Simulation summary

1. CrAg3S4 in P-43m: DFT-PBEsol magnetic moment 0.1 μB/atom